DFT results

Fe$_{4}$CoIn$_{2}$ [R$\bar{3}$m] by DFT (PBEsol) (remark: doubtful) → calculated density 9.089 g/cm3